Compound & Symmetry & Theory & Principal component of the electric field gradient at the gallium site [×10²¹ V/m²] & EFG asymmetry (Ga) & Magnitude of CQ(Ga) [MHz] & Maximum gallium nuclear quadrupole resonance (NQR) frequency [MHz] & Principal component of the electric field gradient at the silicon site [×10²¹ V/m²] & EFG asymmetry (Si) \\
\hline
Mg2GaSi & P21/m & DFT-r2SCAN & -2.25 & 0.32 & 9.30 & 4.73 & 0.95 & 0.97 \\